First-principles data

When the removal of one surface atom as SiCl(g) on initially clean Si(100)-p(2×2) with buckled dimers after adsorption of 3.4 Cl atoms per nm² (1.18 nm² cell) is calculated with RPBE//r²SCAN+rVV10 (remark: not checked against measurements; an upper bound), the removal energy (at the easiest site found, with any ligands taken from the surface) is 4.95 eV.
We ran RPBE//r²SCAN+rVV10 on the removal of one surface atom as PtH3(g) on H-covered Pt(111) at a coverage of 22.5 H atoms/nm², starting from the clean surface (0.80 nm² cell) (remark: not checked against measurements; a rebuilt layer, which a real surface needn't reach; an upper bound) and found that its removal energy (at the easiest site found, with any ligands taken from the surface) is 2.72 eV.
When the removal of one surface atom as NH3(g) on restructured amorphous Si3N4 surface bearing NH2 and NH following uptake of 0.9 HCl per nm² (1.16 nm² cell) is calculated with rev-vdW-DF2//r²SCAN+rVV10 (remark: not checked against measurements; a rebuilt layer, which a real surface needn't reach; an upper bound; one patch of a glass that a learned potential made), the removal energy (at the easiest site found, with any ligands taken from the surface) is 2.93 eV.
When the removal of one surface atom as AlCl3(g) on Cl-substituted a-Al2O3 (initially bare, 5.4 O nm⁻² replaced, 2 Cl for each) (1.11 nm² cell) is calculated with HSE06//r²SCAN+rVV10 (remark: not checked against measurements; a rebuilt layer, which a real surface needn't reach; an upper bound; one patch of a glass that a learned potential made), the removal energy (at the easiest site found, with any ligands taken from the surface) is 0.64 eV.
When the removal of one surface atom as Ru(g) on F-covered Ru(0001) at a coverage of 1.3 F atoms/nm², starting from the clean surface (0.76 nm² cell) is calculated with r²SCAN+rVV10 (remark: not checked against measurements; an upper bound), the removal energy (at the easiest site found, with any ligands taken from the surface) is 8.10 eV.
When the removal of one surface atom as Cu(g) on N-covered Cu(111) at a coverage of 13.7 N atoms/nm², starting from the clean surface (0.66 nm² cell) is calculated with RPBE//r²SCAN+rVV10 (remark: not checked against measurements; a rebuilt layer, which a real surface needn't reach; an upper bound), the removal energy (at the easiest site found, with any ligands taken from the surface) is 2.78 eV.
When the removal of one surface atom as AlCl3(g) on initially bare Al(110), after adsorbing 4.4 Cl per nm² (0.90 nm² cell) is calculated with RPBE//r²SCAN+rVV10 (remark: not checked against measurements; an upper bound), the removal energy (at the easiest site found, with any ligands taken from the surface) is 0.61 eV.
We ran rev-vdW-DF2//r²SCAN+rVV10 on the removal of one surface atom as InF3(g) on initially bare a-InGaZnO4 with 12.0 HF adsorbed per nm² (1.16 nm² cell) (remark: not checked against measurements; a rebuilt layer, which a real surface needn't reach; an upper bound; one patch of a glass that a learned potential made) and found that its removal energy (at the easiest site found, with any ligands taken from the surface) is 3.96 eV.
When the removal of one surface atom as H2O(g) on hydroxylated anatase TiO2 (001) (4.7 terminal OH nm⁻²) loaded with 1.6 HF nm⁻² (1.28 nm² cell) is calculated with HSE06//r²SCAN+rVV10 (remark: not checked against measurements; a rebuilt layer, which a real surface needn't reach; an upper bound), the removal energy (at the easiest site found, with any ligands taken from the surface) is 0.85 eV.
When the removal of one surface atom as AlF3(g) on initially bare AlN(10-10), after adsorbing 3.2 HF per nm² (0.93 nm² cell) is calculated with r²SCAN+rVV10 (remark: not checked against measurements; an upper bound), the removal energy (at the easiest site found, with any ligands taken from the surface) is 7.60 eV.
We ran r²SCAN+rVV10 on the removal of one surface atom as ZrF4(g) on surface-hydroxylated m-ZrO2(-111) having 4.5 bridging hydroxyls (OH) per nm² and then taking up 6.0 HF/nm² (1.33 nm² cell) (remark: not checked against measurements; a rebuilt layer, which a real surface needn't reach; an upper bound) and found that its removal energy (at the easiest site found, with any ligands taken from the surface) is 5.98 eV.
We ran RPBE//r²SCAN+rVV10 on the removal of one surface atom as H2O(g) on initially uncovered monoclinic-phase HfO2 (-111) facet following adsorption of 6.9 HBr per square nanometre (1.31 nm² cell) (remark: not checked against measurements; a rebuilt layer, which a real surface needn't reach; an upper bound) and found that its removal energy (at the easiest site found, with any ligands taken from the surface) is 0.48 eV.
When the removal of one surface atom as TiF4(g) on TiN(111), with a full layer of O in the places of the next N, after adsorbing 19.4 F per nm² (0.93 nm² cell) is calculated with RPBE//r²SCAN+rVV10 (remark: not checked against measurements; a rebuilt layer, which a real surface needn't reach; an upper bound), the removal energy (at the easiest site found, with any ligands taken from the surface) is -0.01 eV.
We ran rev-vdW-DF2//r²SCAN+rVV10 on the removal of one surface atom as GaF3(g) on GaN(10-10) + 6.1 F/nm² (adsorbed on the bare surface) (0.99 nm² cell) (remark: not checked against measurements; a rebuilt layer, which a real surface needn't reach; an upper bound) and found that its removal energy (at the easiest site found, with any ligands taken from the surface) is 3.29 eV.
We ran RPBE//r²SCAN+rVV10 on the removal of one surface atom as Mo(g) on F-covered Mo(100) at a coverage of 2.5 F atoms/nm², starting from the clean surface (0.79 nm² cell) (remark: not checked against measurements; a rebuilt layer, which a real surface needn't reach; an upper bound; r2SCAN+rVV10's magnetism here may be an artefact) and found that its removal energy (at the easiest site found, with any ligands taken from the surface) is 5.72 eV.
When the removal of one surface atom as Ge(g) on initially clean Ge(100)-p(2×2) with buckled dimers after adsorption of 12.5 N atoms per nm² (1.28 nm² cell) is calculated with HSE06//r²SCAN+rVV10 (remark: not checked against measurements; a rebuilt layer, which a real surface needn't reach; an upper bound), the removal energy (at the easiest site found, with any ligands taken from the surface) is 3.77 eV.
When the removal of one surface atom as GeBr4(g) on initially bare Si0.5Ge0.5(100), with buckled dimers (p(2×2)), after adsorbing 9.8 Br per nm² (1.23 nm² cell) is calculated with r²SCAN+rVV10 (remark: not checked against measurements; a rebuilt layer, which a real surface needn't reach; an upper bound; one random arrangement of the alloy), the removal energy (at the easiest site found, with any ligands taken from the surface) is 2.44 eV.
We ran rev-vdW-DF2//r²SCAN+rVV10 on the removal of one surface atom as H2O(g) on rearranged form of fluorinated wurtzite ZnO(10-10), with F, after adsorbing 3.0 HF per nm² (1.34 nm² cell) (remark: not checked against measurements; a rebuilt layer, which a real surface needn't reach; an upper bound) and found that its removal energy (at the easiest site found, with any ligands taken from the surface) is 2.00 eV.
When the removal of one surface atom as RuBr4(g) on RuAl(110) + 12.0 Br/nm² (adsorbed on the bare surface) (1.00 nm² cell) is calculated with r²SCAN+rVV10 (remark: not checked against measurements; a rebuilt layer, which a real surface needn't reach; an upper bound; r2SCAN+rVV10's magnetism here may be an artefact), the removal energy (at the easiest site found, with any ligands taken from the surface) is 5.67 eV.
When the removal of one surface atom as H2O(g) on HF adsorbed at 1.0 nm⁻² on hydroxylated bixbyite Y2O3(111) bearing 3.1 bridge-bonded OH per nm² (1.94 nm² cell) is calculated with RPBE//r²SCAN+rVV10 (remark: not checked against measurements; an upper bound), the removal energy (at the easiest site found, with any ligands taken from the surface) is 0.79 eV.
We ran RPBE//r²SCAN+rVV10 on the removal of one surface atom as NiF2(g) on NiAl(110) + 8.7 F/nm² (adsorbed on the bare surface) (0.92 nm² cell) (remark: not checked against measurements; a rebuilt layer, which a real surface needn't reach; an upper bound) and found that its removal energy (at the easiest site found, with any ligands taken from the surface) is 6.48 eV.
We ran rev-vdW-DF2//r²SCAN+rVV10 on the removal of one surface atom as H2O(g) on rearranged form of amorphous Ta2O5 with OH, after adsorbing 0.8 HF per nm² (1.27 nm² cell) (remark: not checked against measurements; an upper bound; one patch of a glass that a learned potential made) and found that its removal energy (at the easiest site found, with any ligands taken from the surface) is 1.04 eV.
We ran RPBE//r²SCAN+rVV10 on the removal of one surface atom as AsF3(g) on pristine GaAs(110) after adsorption of 4.4 HF/nm² (1.35 nm² cell) (remark: not checked against measurements; an upper bound) and found that its removal energy (at the easiest site found, with any ligands taken from the surface) is 3.21 eV.
When the removal of one surface atom as H2O(g) on α-cristobalite SiO2(101) with 4.9 × 10^14 cm⁻² single silanols, after adsorbing 0.6 × 10^14 cm⁻² HF (1.63 nm² cell) is calculated with RPBE//r²SCAN+rVV10 (remark: not checked against measurements; an upper bound), the removal energy (at the easiest site found, with any ligands taken from the surface) is 0.36 eV.